Computed values

We ran harmonic transition-state theory on optB88-vdW//rev-vdW-DF2 on the CH₂CHCH₂* + O* → CH₂CHCH* + OH* step on the (0001) surface of Ru (remark: the same calculation in rev-vdW-DF2 missed its lab check on barriers) and found that its log10 k_fwd (s⁻¹ per site, unit coverages) at 200 °C is -1.9, its log10 k_fwd (s⁻¹ per site, unit coverages) at 300 °C is 0.7, its log10 k_fwd (s⁻¹ per site, unit coverages) at 400 °C is 2.6 and its log10 kb (s⁻¹ per site, unit coverages) at 300 °C is 4.3.
We ran ωB97M-V//ωB97X-D3(BJ) on the removal of one iodine atom from an isolated SOI₂ molecule to leave SOI (remark: not checked against measurements) and found that its bond dissociation energy at 0 K is 0.90 eV.
We ran B3LYP-D4/C-PCM with no outer waters on aqueous [Fe(C5H5N)(H2O)5]³⁺ (octahedral, sextet, ligand bound by 1 ring N; ligand, in any protonation state: pyridine) and found that its highest harmonic vibrational frequency is 3801 cm⁻¹.
We ran r²SCAN+rVV10 on SiMe3(NHSiMe3) adsorbed on TiN(111), with a full layer of NH in the places of the next N (coverage 0.68 per nm², intact) (remark: not checked against measurements; an idealized termination) and found that its adsorbate binding energy Eb (more negative = stronger binding) is -0.73 eV.
We ran r²SCAN + T-matrix and Boltzmann transport on a Ta dopant on an Al site in α-aluminum(III) oxide (#167) (defects of charge +2 at 1 × 10²⁰ cm⁻³, no scattering by free electrons or holes) (remark: this method missed its lab check on dopants that give free carriers; the defect's scattering is probably a little low) and found that its average phonon-defect scattering rate at 2 THz due to force-constant changes only is 0.44 ns⁻¹, its average phonon-defect scattering rate at 3 THz due to force-constant changes only is 2.5 ns⁻¹, its average phonon-defect scattering rate at 4 THz due to force-constant changes only is 9.3 ns⁻¹, its average phonon-defect scattering rate at 6 THz due to force-constant changes only is 110 ns⁻¹, its average phonon-defect scattering rate at 8 THz due to force-constant changes only is 150 ns⁻¹ and its average phonon-defect scattering rate at 12 THz due to force-constant changes only is 170 ns⁻¹.
We ran a collision-limit estimate on ωB97M(2)//PBE0-D3(BJ) on the gas-phase reaction Fe(CO)4(OH2) → Fe(CO)4 + H2O (remark: not checked against measurements; far from the other functionals; a ground state's spin is unsure) and found that its upper-limit estimate of log10(k∞ / s⁻¹) at T = 200 °C is 6.3, its upper-limit estimate of log10(k∞ / s⁻¹) at T = 300 °C is 8.3 and its upper-limit estimate of log10(k∞ / s⁻¹) at T = 400 °C is 9.7.
We ran LAK on r²SCAN geometries on an O atom (bonded to 1 In and 2 Ga; 2.65 Å from the defect) at an O vacancy holding two H (charge 0; as two H on metals; the missing O was bonded to 1 In and 2 Ga; nearest metals Ga at 1.9 Å, In at 2.4 Å, In at 3.1 Å, Ga at 3.3 Å and Ga at 3.4 Å) in amorphous indium-gallium oxide (1:2 In:Ga) (remark: such values missed their lab check; a learned potential made the glass; includes a lasting rearrangement of the glass) and found that its ¹⁷O NMR quadrupolar coupling parameter C_Q is 4.72 MHz.
When an O atom (neighbours Ga at 1.98 Å (which has 4 O), In at 2.13 Å (5 O), Zn at 2.16 Å (5 O), In at 2.20 Å (5 O); 2.27 Å from the defect) at an O vacancy (charge +2; the missing O was bonded to 1 In, 2 Ga and 1 Zn; nearest metals Ga at 2.3 Å, In at 2.4 Å, Ga at 2.5 Å, Ga at 2.8 Å and Zn at 2.9 Å) in amorphous InGaZnO4 (1 eV broadening, energy scale calibrated to ZnO's measured peak) is calculated with r²SCAN with a full core hole (remark: such values missed their lab check; a learned potential made the glass), the oxygen K-edge XAS onset (0.25 Mb cross-section threshold) is 531.71 eV, the centre of gravity of the oxygen K-edge X-ray absorption spectrum over 528–548 eV is 538.81 eV, the oxygen K-edge absorption peak energy (1st of 3 peaks) is 533.2 eV, the O K-edge XAS peak position (peak 2 of 3) is 539.0 eV and the position of the 3rd of 3 oxygen K-edge X-ray absorption peaks is 545.4 eV.
When interstitial H (charge +1; 4.6 Å into the amorphous HfO2 from the interface; nearest its centre are H at 0.0 Å, O at 1.0 Å and O at 2.1 Å) in a stack of amorphous SiO₂ capped with amorphous HfO₂ is calculated with PBEsol on HSE06 geometries (remark: atoms' shifts narrowly missed their lab check; one small model of the interface), the initial-state shift in the 1s binding energy of one oxygen atom caused by the defect centered 1.0 Å away is 1.64 eV, the initial-state shift in the 1s binding energy of one oxygen atom caused by the defect centered 2.1 Å away is 0.28 eV, the initial-state shift in the 1s binding energy of one oxygen atom caused by the defect centered 2.3 Å away is 0.24 eV, the initial-state shift in the 1s binding energy of one oxygen atom caused by the defect centered 2.4 Å away is 0.21 eV, the mean initial-state O 1s core-electron binding energy shift (ΔCEBE) induced by the defect on 2 atoms lying 2.7 Å from its centre is 0.21 eV and the initial-state shift in the 4f binding energy of one hafnium atom caused by the defect centered 2.7 Å away is 0.35 eV.
When Pd₃Te₂ (#63) (r2SCAN-optimized geometry with lattice parameters a < c < b) is calculated with HSE06, the ballistic conductance per unit area across the (001) plane is 0.639 ×10¹⁵ S/m², the ballistic conductance per unit area across the (100) plane is 0.605 ×10¹⁵ S/m², the ballistic conductance per unit area across the (010) plane is 0.412 ×10¹⁵ S/m², the ballistic conductance per unit area across the (110) plane is 0.591 ×10¹⁵ S/m², the ballistic conductance per unit area across the (101) plane is 0.618 ×10¹⁵ S/m² and the ballistic conductance per unit area across the (011) plane is 0.612 ×10¹⁵ S/m².
When the elementary step H₂O* + Cl* ⟶ HCl* + OH* on Al-terminated γ-phase TiAl(110) is calculated with r²SCAN+rVV10//rev-vdW-DF2 (remark: the same calculation in rev-vdW-DF2 missed its lab check; a lower minimum lies just before the saddle; the slab's lower magnetic state isn't used), the activation energy relative to the separately adsorbed reactants is 0.63 eV.
We ran ωB97M-V/C-PCM//B3LYP-D4 on GeH₂(GeH₃)-H oxidation at the Ge-H bond (Ge cluster model, oxidant: H₂O₂, solvent: water) (3 extra explicit waters, c(etchant) = 1 mol/L, oxidation in one step) (remark: this method missed its lab check) and found that its Gibbs free energy of the reactant complex relative to the separated reactants at 25 °C is 38.1 kJ mol⁻¹ and its ΔG of the product complex vs. separated reactants (25 °C) is -330.2 kJ mol⁻¹.
We ran r²SCAN on an O atom (bonded to 2 Ga and 2 Zn; 3.34 Å from the defect) at an O vacancy holding one H (charge -1; as H on metal; the missing O was bonded to 3 Ga; nearest metals Ga at 1.4 Å, In at 2.1 Å, Zn at 2.4 Å, Ga at 3.3 Å and Ga at 3.4 Å) in non-crystalline In–Ga–Zn oxide with [In]:[Ga]:[Zn] = 1:3:2 (remark: such values missed their lab check; a learned potential made the glass; metals trap two of the electrons, and in HSE06 such forms are almost never as stable as charge +1) and found that its ¹⁷O NMR quadrupolar coupling parameter C_Q is 3.34 MHz and its electric field gradient asymmetry parameter is 0.74.
We ran PBEsol + Boltzmann transport with a constant relaxation time on Ca₂Pd₂In (#15) (structure optimized with r2SCAN, axes chosen so that a > c > b) (remark: the same calculation in r2SCAN missed its lab check on Hall coefficients for a constant mean free path; the mean Hall coefficient's sign depends on the scattering that is assumed) and found that its 295 K ordinary Hall coeff. (low field, avg. over directions, − for electrons, + for holes) is -3.82 ×10⁻¹⁰ m³/C.
When the gas-phase reaction InMe3(py) → InMe3 + pyridine (py: pyridine) is calculated with PBE0-D3(BJ), the reactant In-N distance to the leaving group is 2.402 Å, the total Wiberg-Mayer bond index to the leaving ligand is 0.33, the relaxed force constant of the bond that breaks is 57 N/m, the q_Bader(leaving ligand) in the reactant is 0.08 e and the electronic dissociation energy to unrelaxed fragments is 83 kJ mol⁻¹.
When Ir at an interstitial site in alpha-quartz silicon(IV) oxide (spin state with total moment 1 μB for defect charge +2 and 2 μB for defect charge +1, metastable form of the defect at charge +1) is calculated with HSE06, the (+2/+1) level relative to the valence band maximum is 2.62 eV and the (+2/+1) level's depth below the conduction band minimum is 5.20 eV.